Simulation summary

Ca3 F8 Pb1 in Pm$\bar{3}$m, O substituting for F, substitution level 1/16 by PBE → energy of substitution 3.6 eV